Relaxed structures from a DFT study of the Se vacancy at the perfect screw dislocation in ZnSe (F-43m)

They can include metastable forms and reference structures, such as a clean host or a free molecule. Learned potentials proposed many of the starting structures, and made any amorphous part.

The defect in the dipole's cell (Se287Zn288, charge -2), relaxed in r2SCAN:
575
Lattice="21.2817 -19.6264 2.0022 20.5827 19.6264 -2.0039 0 0 16.0278" pbc="T T T"
Se 13.771 9.371 -0.855
Zn 30.048 10.231 -0.886
Se 16.08 12.632 -0.762
Zn 13.801 6.913 -0.7
Se 27.719 9.445 -0.652
Zn 16.093 10.182 -0.688
Zn 27.748 6.982 -0.572
Zn 18.393 13.451 -0.597
Zn 25.373 13.511 -0.603
Se 18.461 6.092 -0.497
Se 20.754 9.384 -0.548
Zn 23.068 10.222 -0.541
Se 23.058 12.68 -0.546
Se 18.38 15.899 -0.523
Se 25.425 6.16 -0.42
Zn 20.773 6.929 -0.429
Zn 20.677 16.742 -0.432
Zn 18.504 3.637 -0.289
Se 23.169 2.861 -0.167
Se 30.123 2.963 -0.227
Zn 25.476 3.708 -0.181
Se 20.61 19.192 -0.205
Se 20.996 -0.434 0.111
Zn 16.364 0.346 0.085
Zn 23.295 0.417 0.146
Se 14.096 -0.509 0.183
Zn 21.043 -2.884 0.344
Se 27.951 -0.364 0.309
Se 5.667 2.916 0.275
Zn 35.874 3.56 0.274
Se 18.743 -3.734 0.384
Se 25.699 -3.652 0.438
Zn 30.237 0.567 0.359
Zn 14.109 -2.936 0.552
Zn 28.02 -2.811 0.551
Se 33.603 2.739 0.564
Zn 7.934 3.796 0.562
Se 7.957 6.224 0.703
Se 30.379 -6.928 0.781
Se 32.687 -3.655 0.807
Zn 11.797 -6.176 0.927
Se 11.799 -3.731 0.948
Se 10.282 9.401 0.939
Zn 32.699 -6.099 0.95
Zn 10.303 6.947 1.052
Zn 31.193 7.01 1.086
Se 31.199 9.462 1.118
Zn 12.605 10.21 1.118
Se 9.456 -6.928 1.194
Zn 35.014 -2.902 1.237
Zn 14.916 13.431 1.233
Se 12.69 2.731 1.325
Se 14.965 6.065 1.344
Se 17.262 9.357 1.342
Zn 7.101 -2.856 1.426
Se 34.997 -0.48 1.41
Zn 19.578 10.186 1.443
Zn 26.558 10.255 1.363
Se 19.568 12.64 1.414
Se 26.55 12.718 1.384
Se 4.773 -3.651 1.522
Zn 14.993 3.595 1.546
Se 28.883 6.199 1.451
Zn 17.28 6.9 1.478
Se 24.239 9.425 1.464
Zn 21.878 13.478 1.462
Se 21.947 6.127 1.594
Zn 24.26 6.966 1.572
Se 21.857 15.935 1.561
Zn 37.268 0.349 1.73
Zn 28.913 3.736 1.714
Se 6.902 -0.374 1.788
Se 19.693 2.828 1.754
Zn 21.996 3.674 1.807
Zn 2.301 0.429 1.85
Se 26.615 2.892 1.859
Se 19.977 -16.796 2.121
Se 17.537 -0.471 2.113
Zn 12.803 0.29 2.093
Zn 19.824 0.383 2.086
Zn 22.269 -15.947 2.185
Se 24.465 -0.396 2.187
Zn 9.011 0.63 2.223
Se 37.177 2.772 2.188
Zn 26.773 0.458 2.261
Zn 4.478 3.739 2.284
Se 22.261 -13.499 2.417
Se 22.213 -3.692 2.367
Zn 17.572 -2.921 2.378
Zn 24.521 -2.844 2.414
Zn 17.585 -12.76 2.498
Zn 24.559 -12.648 2.485
Zn 19.909 -9.452 2.53
Se 19.921 -6.993 2.515
Zn 22.224 -6.145 2.499
Se 15.277 -3.764 2.547
Se 31.522 -0.337 2.495
Se 15.294 -13.59 2.632
Se 17.609 -10.293 2.605
Se 24.571 -10.197 2.552
Se 26.886 -6.907 2.607
Zn 15.279 -6.214 2.644
Se 29.202 -3.636 2.591
Se 9.149 3.007 2.593
Zn 26.88 -9.355 2.676
Zn 12.965 -9.467 2.832
Zn 29.211 -6.086 2.75
Zn 31.525 -2.771 2.754
Zn 32.461 3.628 2.777
Se 12.963 -7.005 2.901
Se 33.867 -6.967 2.992
Zn 10.651 -2.852 2.98
Se 32.391 6.087 2.991
Se 11.473 6.096 3.107
Zn 8.295 -6.097 3.233
Se 10.782 -0.448 3.237
Zn 11.53 3.636 3.226
Se 13.77 9.364 3.159
Zn 30.038 10.255 3.151
Se 36.193 -3.761 3.252
Zn 13.8 6.908 3.31
Zn 16.094 10.17 3.328
Se 16.081 12.618 3.268
Se 8.302 -3.627 3.376
Zn 33.813 0.428 3.359
Zn 27.721 7.002 3.444
Se 27.713 9.459 3.365
Zn 18.394 13.441 3.414
Zn 25.371 13.51 3.406
Zn 38.489 -2.92 3.487
Se 18.462 6.094 3.512
Se 20.753 9.385 3.46
Zn 23.068 10.222 3.467
Se 23.055 12.681 3.461
Se 18.38 15.887 3.491
Zn 3.579 -2.856 3.552
Se 16.205 2.787 3.611
Se 25.414 6.163 3.592
Zn 20.775 6.93 3.581
Zn 20.676 16.737 3.581
Se 38.456 -0.483 3.713
Se 30.15 2.918 3.7
Zn 18.507 3.639 3.722
Se 3.469 -0.399 3.828
Zn 40.726 0.379 3.826
Zn 5.724 0.496 3.839
Se 23.162 2.862 3.845
Zn 25.462 3.711 3.834
Se 20.61 19.185 3.813
Se 20.991 -0.434 4.119
Zn 16.364 0.347 4.094
Se 23.481 -16.755 4.167
Zn 18.862 -15.996 4.193
Se 14.096 -0.508 4.191
Zn 23.289 0.417 4.155
Zn 35.95 3.512 4.236
Se 27.969 -0.363 4.307
Se 5.661 2.92 4.281
Zn 21.089 -12.696 4.44
Se 18.741 -3.734 4.393
Se 25.702 -3.648 4.443
Zn 21.041 -2.885 4.353
Zn 30.281 0.509 4.365
Se 18.799 -13.546 4.473
Se 25.75 -13.446 4.489
Se 21.095 -10.241 4.529
Se 23.402 -6.942 4.515
Zn 18.749 -6.189 4.518
Se 33.747 2.591 4.46
Zn 16.44 -9.489 4.627
Zn 23.397 -9.394 4.552
Se 16.445 -7.029 4.638
Zn 25.713 -6.097 4.589
Zn 14.11 -2.935 4.56
Zn 28.024 -2.813 4.555
Zn 7.93 3.798 4.569
Zn 14.137 -12.77 4.683
Zn 28.051 -12.605 4.687
Se 28.058 -10.163 4.7
Se 7.956 6.226 4.711
Se 14.127 -10.302 4.808
Se 30.376 -6.934 4.787
Se 32.689 -3.673 4.816
Zn 30.391 -9.384 4.909
Zn 11.8 -6.176 4.937
Se 10.28 9.404 4.949
Zn 32.697 -6.115 4.96
Se 11.8 -3.731 4.956
Zn 31.212 6.9 5.041
Zn 10.301 6.95 5.061
Se 31.215 9.376 5.098
Zn 12.603 10.215 5.129
Se 9.455 -6.914 5.214
Zn 35.028 -2.974 5.254
Se 12.688 2.73 5.333
Zn 14.912 13.435 5.261
Zn 7.098 -2.858 5.434
Se 35.04 -0.563 5.357
Se 14.964 6.064 5.354
Se 28.89 6.181 5.443
Se 17.261 9.355 5.359
Zn 26.553 10.254 5.383
Se 19.566 12.639 5.428
Se 26.547 12.717 5.395
Se 4.769 -3.651 5.53
Zn 17.28 6.899 5.488
Se 24.236 9.424 5.475
Zn 19.577 10.185 5.452
Zn 21.875 13.476 5.471
Zn 14.991 3.594 5.555
Se 21.948 6.126 5.605
Zn 24.26 6.966 5.591
Se 21.854 15.932 5.575
Zn 37.28 0.323 5.745
Zn 28.944 3.737 5.664
Se 6.898 -0.375 5.798
Se 19.698 2.828 5.765
Se 26.645 2.887 5.85
Zn 22.004 3.673 5.827
Zn 2.299 0.427 5.863
Se 17.537 -0.472 6.122
Zn 12.8 0.289 6.101
Zn 19.824 0.383 6.097
Se 20.059 -16.807 6.165
Zn 22.331 -15.942 6.206
Se 24.469 -0.395 6.19
Zn 9.005 0.631 6.235
Se 37.211 2.754 6.189
Zn 26.78 0.449 6.258
Zn 4.488 3.741 6.303
Se 22.281 -13.494 6.431
Se 22.216 -3.69 6.375
Zn 17.57 -2.923 6.387
Zn 24.524 -2.843 6.421
Zn 17.599 -12.767 6.508
Zn 24.574 -12.641 6.497
Zn 19.912 -9.451 6.539
Se 19.921 -6.992 6.523
Zn 22.226 -6.143 6.508
Se 31.51 -0.338 6.507
Se 15.309 -13.628 6.636
Se 17.611 -10.299 6.615
Se 24.578 -10.191 6.562
Se 26.888 -6.904 6.615
Se 15.275 -3.769 6.555
Se 29.198 -3.637 6.597
Se 9.146 3.009 6.601
Zn 26.886 -9.351 6.685
Zn 15.275 -6.22 6.654
Zn 12.964 -9.481 6.846
Zn 29.213 -6.084 6.757
Zn 31.519 -2.775 6.754
Se 12.96 -7.021 6.909
Se 33.864 -6.962 7.008
Zn 10.65 -2.854 6.988
Se 11.473 6.098 7.115
Se 32.384 6.198 7.069
Zn 30.057 10.198 7.145
Se 10.779 -0.449 7.244
Zn 11.527 3.638 7.233
Se 13.77 9.37 7.169
Zn 8.292 -6.095 7.253
Se 36.183 -3.757 7.3
Zn 33.85 0.285 7.294
Zn 13.799 6.912 7.318
Zn 16.092 10.18 7.342
Se 16.076 12.628 7.293
Se 8.3 -3.627 7.386
Se 27.723 9.433 7.368
Zn 18.391 13.446 7.428
Zn 25.368 13.511 7.414
Zn 38.486 -2.935 7.502
Zn 32.143 3.877 7.488
Se 18.461 6.091 7.519
Zn 27.75 6.974 7.48
Se 20.752 9.384 7.468
Zn 23.064 10.222 7.476
Se 23.054 12.68 7.469
Se 18.372 15.89 7.513
Zn 3.575 -2.857 7.562
Se 16.203 2.784 7.617
Se 25.432 6.153 7.6
Zn 20.773 6.929 7.588
Zn 20.667 16.737 7.593
Se 38.455 -0.503 7.727
Zn 18.504 3.636 7.728
Se 3.462 -0.401 7.843
Zn 40.716 0.376 7.843
Zn 5.717 0.496 7.849
Se 30.001 2.872 7.763
Se 20.594 19.183 7.833
Se 23.198 2.865 7.854
Zn 25.516 3.702 7.857
Se 20.999 -0.432 8.127
Zn 16.361 0.344 8.101
Se 23.497 -16.758 8.2
Zn 18.887 -16.002 8.206
Se 14.093 -0.513 8.198
Zn 23.3 0.419 8.165
Zn 36.042 3.547 8.247
Se 27.955 -0.367 8.309
Se 33.84 2.515 8.314
Se 5.662 2.919 8.298
Se 18.742 -3.734 8.4
Zn 21.043 -2.883 8.361
Zn 30.289 0.436 8.443
Se 18.802 -13.552 8.484
Se 25.754 -13.442 8.503
Zn 21.093 -12.698 8.45
Se 21.096 -10.242 8.537
Se 23.404 -6.941 8.523
Zn 18.748 -6.189 8.526
Se 25.703 -3.648 8.452
Zn 16.44 -9.492 8.638
Zn 23.399 -9.393 8.561
Se 16.445 -7.033 8.646
Zn 25.715 -6.096 8.599
Zn 14.106 -2.94 8.568
Zn 28.024 -2.812 8.568
Zn 7.93 3.8 8.58
Zn 14.185 -12.792 8.709
Zn 28.054 -12.599 8.697
Se 28.062 -10.156 8.71
Se 7.958 6.229 8.72
Se 14.131 -10.316 8.817
Se 30.379 -6.92 8.796
Se 32.684 -3.641 8.822
Zn 30.393 -9.371 8.918
Zn 11.795 -6.186 8.944
Zn 32.695 -6.086 8.97
Se 11.797 -3.74 8.962
Se 10.284 9.412 8.955
Zn 10.303 6.956 9.068
Se 31.215 9.392 9.134
Zn 12.605 10.231 9.135
Se 9.46 -6.956 9.211
Zn 31.244 6.929 9.225
Zn 35.007 -2.893 9.289
Se 12.688 2.73 9.339
Zn 14.901 13.486 9.272
Zn 7.097 -2.854 9.441
Se 34.961 -0.48 9.428
Se 14.964 6.065 9.36
Se 17.264 9.354 9.365
Zn 26.558 10.247 9.383
Se 19.57 12.638 9.435
Se 26.549 12.711 9.396
Se 4.769 -3.651 9.537
Se 28.906 6.165 9.48
Zn 17.28 6.898 9.495
Se 24.239 9.42 9.477
Zn 19.578 10.185 9.461
Zn 21.878 13.476 9.479
Zn 14.991 3.594 9.561
Se 21.95 6.125 9.607
Zn 24.264 6.962 9.593
Se 21.858 15.931 9.58
Zn 37.235 0.317 9.725
Se 6.9 -0.374 9.803
Se 19.699 2.826 9.766
Zn 22.005 3.671 9.821
Zn 29.005 3.717 9.844
Zn 2.283 0.425 9.877
Se 26.676 2.89 9.897
Se 17.537 -0.474 10.128
Zn 12.801 0.289 10.108
Zn 19.825 0.381 10.102
Se 20.039 -16.813 10.201
Zn 22.312 -15.946 10.228
Se 24.477 -0.393 10.201
Zn 9.009 0.632 10.238
Se 37.138 2.718 10.244
Zn 26.793 0.449 10.279
Zn 4.474 3.739 10.315
Se 22.274 -13.496 10.445
Se 22.216 -3.691 10.382
Zn 17.57 -2.925 10.395
Zn 24.525 -2.842 10.429
Zn 17.59 -12.775 10.522
Zn 24.569 -12.639 10.507
Zn 19.907 -9.455 10.547
Se 19.919 -6.996 10.53
Zn 22.224 -6.145 10.515
Se 31.574 -0.198 10.477
Se 17.608 -10.306 10.623
Se 24.581 -10.188 10.571
Se 26.903 -6.889 10.622
Se 15.275 -3.772 10.562
Se 29.239 -3.59 10.601
Se 9.149 3.009 10.608
Se 15.301 -13.629 10.678
Zn 26.89 -9.339 10.693
Zn 15.275 -6.222 10.663
Zn 29.229 -6.045 10.764
Zn 31.567 -2.654 10.753
Zn 33.798 1.461 10.765
Zn 12.967 -9.486 10.863
Se 12.96 -7.024 10.915
Se 33.864 -6.943 11.012
Zn 10.649 -2.855 10.992
Se 32.397 5.919 11.093
Se 11.474 6.1 11.12
Zn 8.294 -6.104 11.242
Se 10.779 -0.451 11.249
Zn 11.53 3.639 11.239
Se 13.772 9.373 11.171
Zn 30.042 10.242 11.156
Se 36.156 -3.701 11.326
Zn 13.8 6.915 11.323
Zn 16.093 10.184 11.343
Se 16.081 12.633 11.281
Se 8.302 -3.633 11.385
Se 27.717 9.44 11.373
Zn 18.394 13.453 11.431
Zn 25.373 13.508 11.417
Zn 38.466 -2.902 11.515
Se 18.463 6.09 11.524
Zn 27.744 6.976 11.49
Se 20.755 9.383 11.473
Zn 23.069 10.219 11.48
Se 23.059 12.678 11.474
Se 18.377 15.897 11.509
Zn 3.578 -2.858 11.568
Se 16.204 2.784 11.622
Se 25.422 6.156 11.606
Zn 20.775 6.927 11.592
Zn 20.672 16.738 11.596
Zn 18.506 3.635 11.731
Se 38.397 -0.477 11.758
Se 3.467 -0.404 11.845
Se 30.23 2.911 11.835
Se 20.6 19.184 11.823
Zn 40.666 0.368 11.854
Zn 5.721 0.496 11.853
Se 23.173 2.859 11.856
Zn 25.479 3.703 11.856
Se 20.995 -0.437 12.133
Zn 16.363 0.346 12.106
Zn 35.336 3.139 12.146
Se 23.48 -16.761 12.219
Zn 18.814 -16.022 12.238
Se 14.095 -0.51 12.203
Zn 23.295 0.415 12.17
Se 27.976 -0.368 12.326
Se 5.665 2.918 12.302
Se 18.74 -3.74 12.407
Zn 21.04 -2.888 12.368
Zn 30.285 0.506 12.39
Zn 32.736 3.404 12.41
Se 18.772 -13.569 12.503
Se 25.752 -13.444 12.51
Zn 21.063 -12.711 12.46
Se 21.086 -10.253 12.545
Se 23.401 -6.947 12.528
Zn 18.743 -6.197 12.534
Se 25.706 -3.65 12.457
Zn 16.428 -9.507 12.65
Zn 23.389 -9.4 12.567
Zn 25.712 -6.098 12.602
Zn 14.107 -2.936 12.573
Zn 28.028 -2.814 12.565
Zn 7.932 3.8 12.585
Zn 28.053 -12.596 12.703
Se 28.065 -10.152 12.716
Se 16.441 -7.043 12.654
Se 7.958 6.229 12.725
Zn 14.059 -12.806 12.784
Se 14.12 -10.327 12.83
Se 30.388 -6.906 12.8
Se 32.686 -3.595 12.821
Zn 30.396 -9.36 12.922
Zn 11.797 -6.179 12.949
Zn 32.702 -6.046 12.967
Se 11.799 -3.733 12.967
Se 10.285 9.412 12.958
Zn 31.27 6.92 13.056
Zn 10.303 6.957 13.072
Se 31.206 9.403 13.11
Zn 12.606 10.233 13.136
Se 9.454 -6.924 13.216
Zn 14.902 13.495 13.247
Zn 34.968 -2.693 13.27
Se 12.69 2.731 13.345
Zn 7.101 -2.859 13.443
Se 34.901 -0.276 13.389
Se 14.966 6.065 13.364
Se 17.266 9.354 13.364
Zn 26.557 10.253 13.386
Se 19.572 12.639 13.437
Se 26.549 12.716 13.404
Se 4.774 -3.654 13.541
Se 28.917 6.164 13.465
Zn 17.282 6.898 13.498
Se 24.238 9.423 13.485
Zn 19.581 10.186 13.464
Zn 21.881 13.476 13.483
Zn 14.993 3.595 13.566
Se 21.946 6.125 13.614
Zn 24.259 6.964 13.598
Se 21.862 15.931 13.583
Se 6.904 -0.376 13.806
Zn 37.172 0.345 13.802
Se 19.693 2.826 13.773
Zn 21.997 3.672 13.828
Zn 28.966 3.696 13.767
Zn 2.289 0.422 13.874
Se 26.641 2.886 13.876
Se 17.537 -0.473 14.134
Zn 12.803 0.29 14.114
Zn 19.824 0.382 14.108
Se 19.992 -16.82 14.222
Zn 22.273 -15.955 14.241
Se 24.471 -0.399 14.205
Zn 9.011 0.632 14.241
Se 36.924 2.789 14.15
Zn 26.783 0.454 14.277
Zn 4.477 3.737 14.315
Se 22.262 -13.505 14.447
Se 22.214 -3.699 14.388
Zn 17.57 -2.923 14.4
Zn 24.523 -2.847 14.433
Zn 17.478 -12.836 14.521
Zn 24.558 -12.649 14.511
Se 19.913 -7.012 14.535
Zn 22.216 -6.154 14.52
Se 31.498 -0.307 14.543
Se 17.586 -10.345 14.628
Se 24.572 -10.198 14.576
Zn 19.883 -9.478 14.551
Se 26.889 -6.905 14.629
Se 15.276 -3.767 14.567
Se 29.199 -3.63 14.615
Se 9.151 3.009 14.612
Se 15.215 -13.757 14.673
Zn 26.881 -9.353 14.699
Zn 15.275 -6.218 14.666
Zn 32.447 3.783 14.734
Zn 29.214 -6.079 14.772
Zn 31.514 -2.744 14.778
Zn 12.955 -9.473 14.859
Se 12.96 -7.011 14.92
Se 33.866 -6.941 15.006
Zn 10.651 -2.852 14.999
Se 11.475 6.099 15.125
Se 32.361 6.248 15.109
Zn 11.532 3.638 15.245
Zn 8.293 -6.092 15.255
Se 36.166 -3.689 15.255
Se 10.781 -0.447 15.257
Se 8.302 -3.624 15.395
Zn 33.781 0.47 15.434
Zn 38.472 -2.9 15.508
Zn 3.583 -2.858 15.572
Se 16.203 2.785 15.63
Se 38.442 -0.463 15.74
Se 3.47 -0.403 15.846
Zn 40.711 0.392 15.846
Zn 5.725 0.493 15.856
Se 23.484 -16.764 16.211
Zn 18.663 -16.016 16.193
Se 18.751 -13.563 16.487
Se 25.749 -13.447 16.513
Zn 21.051 -12.718 16.455
Se 21.08 -10.258 16.548
Se 23.397 -6.95 16.534
Zn 18.75 -6.188 16.536
Zn 16.437 -9.485 16.641
Zn 23.383 -9.405 16.57
Zn 25.708 -6.101 16.609
Zn 14.118 -12.768 16.678
Zn 28.051 -12.604 16.709
Se 28.06 -10.161 16.722
Se 16.449 -7.026 16.657
Se 14.133 -10.287 16.827
Zn 30.392 -9.379 16.93
